Computed values

pristine am-HfO2 surface, surface Hf atom (bonded to 5 O, and to O of the adsorbate; 1.7 Å below the adsorbate-free surface's top heavy atom) beside reacted acetic acid (split into C2H3O2 (on Hf) and H (on O)), adsorption density 0.84 nm⁻²; PBEsol ΔSCF on r²SCAN+rVV10 geometries (remark: its lab check passed, but had no case like this; one small patch, and a learned potential made the glass; other products may be lower; less sure for a transition metal in a compound); core-level Hf 4f7/2 binding-energy shift (relative to the substrate's own line) 0.23 eV